## CH2CH on the (321) surface of molybdenum
rev-vdW-DF2 results
remark: this method missed its lab check; some starts fell apart, so it may be short-lived
formation energy (against CH4(g) and H2(g)): 0.82 eV